First-principles data

With DFT-LDA, we obtain for a thin film exposing the (100) face of Al1 N3 Sc2 (about 11 Å thick ({211} on the underlying cubic axes), with Y for the outermost Sc) a work function of 3.46 eV.

Calculations on N1 Sn1 Ti2(11-20) surface (space group #194) (7.8 Å film) with GGA-PBEsol yield a work function of 3.71 eV.

With r2SCAN meta-GGA, we obtain for a thin film exposing the (001) face of Au5 Ga2 Zn2 (about 10 Å thick (on the ordered crystal's own axes), with Ag for the outermost Au) a work function of 4.15 eV.

Calculations on a thin film exposing the (110) face of Nb1 Pd1 Zn2 (about 8 Å thick (on the ordered crystal's own axes), with W for the outermost Nb) with GGA-PBEsol yield a work function of 4.63 eV.